DFT results

Within r2SCAN+rVV10, the reaction NH3(g) → NH2* + H* (dissociative adsorption) at two bonded surface atoms (bare Si and bare Si) on otherwise H-terminated Si(110) (1.25 nm² slab cell) (remark: not checked against measurements) is found to have an adsorption energy before reaction (negative if bound) of -1.57 eV and a reaction energy (from the separated reactants to the product) of -2.51 eV.
Within r2SCAN+rVV10, the etch step (*NH)(*O)2SiF + HCl(g) → (*O)2SiClF···*NH2 (HCl adding across the Si-N back bond; NH in place of one of the site's O neighbours) on α-cristobalite SiO2(101) with 4.9 single Si-OH groups per nm² (lateral cell area of 1.63 nm²) (remark: not checked against measurements) is found to have an adsorption energy before reaction (negative if bound) of -0.36 eV, a reaction energy (from the separated reactants to the product) of 0.27 eV and a reaction energy (from the separated reactants to the product, at the best site found) of 0.01 eV.